rhombohedral aluminum trifluoride, W at an interstitial site by DD-RSH-CAM (remark: this charge state isn't settled) → distance between W and its nearest neighbor F in the -1 charge state 2.02 angstrom, distance between W and its nearest neighbor F in the -2 charge state 1.95 angstrom, distance between W and its nearest neighbor F in the -3 charge state 2.00 angstrom, distance between W and its nearest neighbor F in the -4 charge state 2.14 angstrom